Calculated properties

formula & space group & system & functional & remark & result \\
\hline
an extra Co atom in phosphosilicate glass with one P to eight Si & - & charge +1, Fermi level at mid-gap, mean over cells' lowest sites & r²SCAN & not checked against measurements; the glass is a bond-switching model & incorporation energy with respect to bulk Co 2.01 eV; incorporation energy relative to an isolated Co atom -2.61 eV \\
Ru (elemental ruthenium) & P6₃/mmc & F-O pair (F off-centre on a vacant Ru site and interstitial O), supercell of 96 sites, d(F–O) = 2.15 Å, no host neighbors in common, CN(F–Ru) = 3, CN(O–Ru) = 3 & PBEsol on rescaled r2SCAN geometries & not checked against measurements; may include binding to the vacancy beside F; the interaction reaches far, so further shells and periodic images may matter & E$_b$ (positive if bound) 2.260 eV \\